Calculated properties

Li2BeF4 [R-3]
functional: GGA-PBEsol
calculated E_gap: 7.69 eV

NdScO3 [Pnma]
functional: r2SCAN+rVV10
bulk modulus K: 178 GPa